Calculated properties

gas-phase reaction AlH(CH$_3$)$_2$ + H$_2$ → AlH$_2$(CH$_3$) + CH$_4$ / r2SCAN-D4//ωB97X-D3(BJ) / enthalpy of reaction at 298 K: -9.7 kJ mol⁻¹
Mo(CH$_2$CHCH$_2$)$_4$ + SiH$_3$N(CH$_3$)$_2$ → Mo(CH$_2$CHCH$_2$)$_3$(N(CH$_3$)$_2$) + SiH$_3$CH$_2$CHCH$_2$ ligand-transfer reaction in the gas phase / r2SCAN-D4//ωB97X-D3(BJ) (remark: not checked against measurements) / enthalpy of reaction at 298 K: 65.4 kJ mol⁻¹
the gas-phase ligand exchange InF3 + Ga(CH3)3 → In(CH3)F2 + Ga(CH3)2F / CCSD(T)//ωB97X-D3(BJ) (remark: not checked against measurements) / enthalpy of reaction at 298 K: -94.2 kJ mol⁻¹
insertion channel of the gas-phase SiHCl + SiCl(CH$_3$)$_3$ reaction leading to CH$_3$Si(CH$_3$)$_2$SiHCl$_2$ / r2SCAN-D4//ωB97X-D3(BJ) / enthalpy of reaction at 298 K: -190.0 kJ mol⁻¹
gas-phase oxidative addition TaHCp2 + Si2H6 → TaH(SiH3)2Cp2 / ωB97M-V//ωB97X-D3(BJ) (remark: this method missed its lab check on transition metals' reaction enthalpies; strong spin-orbit coupling is left out) / enthalpy of reaction at 298 K: -177.9 kJ mol⁻¹ / Gibbs free energy of the products relative to the reactants at 100 °C and 1 bar: -102.0 kJ mol⁻¹ / Gibbs free energy of the products relative to the reactants at 200 °C and 1 bar: -81.6 kJ mol⁻¹ / Gibbs free energy of the products relative to the reactants at 300 °C and 1 bar: -61.3 kJ mol⁻¹ / Gibbs free energy of the products relative to the reactants at 400 °C and 1 bar: -41.1 kJ mol⁻¹
the gas-phase ligand exchange TaHF4 + SiH4 → TaH2F3 + SiH3F / r2SCAN-D4//ωB97X-D3(BJ) (remark: not checked against measurements) / enthalpy of reaction at 298 K: 70.6 kJ mol⁻¹
gas-phase oxidative addition Ir(C2H4)Cp + HBr → IrH(C2H4)CpBr / ωB97M-V//ωB97X-D3(BJ) (remark: this method missed its lab check on transition metals' reaction enthalpies) / enthalpy of reaction at 298 K: -212.7 kJ mol⁻¹ / Gibbs free energy of the products relative to the reactants at 100 °C and 1 bar: -155.9 kJ mol⁻¹ / Gibbs free energy of the products relative to the reactants at 200 °C and 1 bar: -140.4 kJ mol⁻¹ / Gibbs free energy of the products relative to the reactants at 300 °C and 1 bar: -124.9 kJ mol⁻¹ / Gibbs free energy of the products relative to the reactants at 400 °C and 1 bar: -109.4 kJ mol⁻¹
gas-phase ligand metathesis Sn(N(CH$_3$)$_2$)4 + SiH$_2$Cl$_2$ ⟶ Sn(N(CH$_3$)$_2$)3Cl + SiH$_2$ClN(CH$_3$)$_2$ / PW6B95-D3(BJ)//ωB97X-D3(BJ) (remark: not checked against measurements) / enthalpy of reaction at 298 K: -78.8 kJ mol⁻¹